DFT results

Crystal  Space group  Method  Remark  ΔE$_{mix}$ vs. P4/mmm ZrHf$_{4}$Co and P4/mmm ZrTa$_{4}$Co [meV atom⁻¹]
tetragonal ZrHfTa$_{3}$Co  I4/mmm, no. 139  HSE06  doubtful: it includes the strain energy of another functional's geometry  3.277